First-principles data

According to r2SCAN, CsBr2F7 (space group P21/c) has a mean Cs Bader volume of 35.6 Å³, a mean Br Bader volume of 18.6 Å³ and a mean F Bader volume of 16.4 Å³.